DFT results

formula; space group; case; functional; substitution energy [eV]
RuCuAl₃; No. 107; Fe_Ru center, 1 in 5; PBEsol; 0.89
Hf₂ZrNbS₈; No. 164; Sb_S center (site 1 of 4), 1 in 24; r²SCAN+D3(BJ); 3.54